Simulation summary

Cr$_{5}$Cu (#65)
functional: PET-OMat-S (machine-learned potential)
modulus of rigidity (Hill average): 78.80 GPa
Hill-averaged Young's modulus: 197.6 GPa
Poisson's ratio (Voigt–Reuss–Hill average): 0.254
polycrystalline P-wave velocity: 5.627 km/s
polycrystalline shear wave velocity: 3.232 km/s
Debye temperature (elastic): 468.5 K

Ca$_{3}$AlGa$_{2}$Si$_{2}$NbO$_{14}$ (#5)
functional: r²SCAN
minimum optical phonon frequency ω$_{min}$ at the Γ point (imaginary modes negative): 58.13 cm⁻¹
one-third of the trace of the high-frequency dielectric tensor: 3.288
directionally averaged long-wavelength refractive index: 1.813

InSi5 (P4/mmm), on the lattice of InAl5
functional: GGA-PBEsol
N(E) within ~0.2 eV of E$_{F}$: 0.463 states/eV per atom
directionally averaged bare plasma frequency: 10.99 eV
in-plane Drude plasma frequency: 12.30 eV
Drude ħω_p (c-axis component): 7.739 eV
directionally averaged resistivity–mean free path product: 5.778 10⁻¹⁶ Ω m²
(ρλ)_ab: 4.727 10⁻¹⁶ Ω m²

Cd$_{4}$SnS$_{5}$ (#139), at 1 gigapascals
functional: r²SCAN
remark: without LO-TO splitting
ω$_{max}$(Γ): 273 cm⁻¹